First-principles data

- B20 PtAl: HSEsol density of states within about 0.4 eV of the Fermi energy 0.178 states/eV per atom
- BaAuZnIn (R3m): HSE03 density of states within about 0.4 eV of the Fermi energy 0.593 states/eV per atom
- Sr2Ca6Ir (Fm-3m), Cu substituting for Ir, 1 in 4: HSE06 hybrid DFT density of states within about 0.4 eV of the Fermi energy 0.776 states/eV per atom
- Ge2Se3 (R-3m, no. 166), P replacing Se (6-fold site), 1 of 21 replaced: DFT-LDA density of states within about 0.4 eV of the Fermi energy 0.418 states/eV per atom
- Y2Sc2Ge2N (I4/mmm), neutral C interstitial, 35-atom cell: DFT (PBEsol) density of states within about 0.4 eV of the Fermi energy 0.500 states/eV per atom
- Hf2Pt3Se5Te5 (Cm, no. 8): rVV10 (remark: doubtful: it relaxed to a cell whose proportions differ from the given one's by over 8%) density of states within about 0.4 eV of the Fermi energy 0.341 states/eV per atom
- CaTi4O8 (R-3m, no. 166), neutral Ti-site vacancy (site 1 of 2), periodic cell with 26 atoms: DFT (PBEsol) density of states within about 0.4 eV of the Fermi energy 0.553 states/eV per atom
- Pd3Te4 (I4_1/amd, no. 141), Pt replacing Pd (4-fold site), 1 of 12 replaced: r2SCAN meta-GGA density of states within about 0.4 eV of the Fermi energy 0.530 states/eV per atom
- NiAgAl2 (P4/mmm, no. 123), neutral Ni on the Ag site, periodic cell with 32 atoms: HSE06 hybrid DFT density of states within about 0.4 eV of the Fermi energy 0.226 states/eV per atom
- layered perovskite distrontium ruthenate, Fe replacing Ru, 1 of 5 replaced: r2SCAN meta-GGA (remark: doubtful: two programs disagree under PBEsol) density of states within about 0.4 eV of the Fermi energy 0.173 states/eV per atom, total magnetic moment per cell 4 μB, largest local magnetic moment (spin contribution) 3.930 μB
- PuPt (Cmcm, no. 63): DFT (PBEsol) density of states within about 0.4 eV of the Fermi energy 3.232 states/eV per atom, spin polarization near the Fermi level 85.43 %, largest local magnetic moment (spin contribution) 4.809 μB
- YZn12 (C2/m, no. 12), Ga replacing Zn (site 3 of 3), 1 of 24 replaced: r2SCAN meta-GGA density of states within about 0.4 eV of the Fermi energy 0.199 states/eV per atom
- CaSi2 (I41/amd), Sr substituting for Ca, 1 in 18: HSEsol density of states within about 0.4 eV of the Fermi energy 0.235 states/eV per atom
- PtNi2Cu5 (Pbam, no. 55): DFT (PBEsol) density of states within about 0.4 eV of the Fermi energy 0.837 states/eV per atom
- Ba2ZnGa4Ge3 (P-4m2, no. 115), neutral Ba-site vacancy, periodic cell with 30 atoms: HISS density of states within about 0.4 eV of the Fermi energy 0.256 states/eV per atom
- La3CoBi (R-3m), Si substituting for Bi, 1 in 7: DFT-LDA density of states within about 0.4 eV of the Fermi energy 0.857 states/eV per atom